First-principles data

formula  symmetry  case  theory  lattice parameter a [Å]  c-axis lattice parameter [Å]  theoretical density [g/cm3]  avg. NN distance r$_{NN}$ [Å]  minimum first-shell coordination distance d$_{min}$ of O [Å]  longest O–neighbour distance in the first coordination sphere [Å]  experimental value
rutile GeO2  P42/mnm  at 2.5 GPa  GGA-PBEsol  4.406  2.882  6.211  1.881  1.881  1.906  GeO2 (tetragonal, P42/mnm) at ambient pressure: a = 4.4, c = 2.9 Å, density 6.239 g/cm³ (298 K)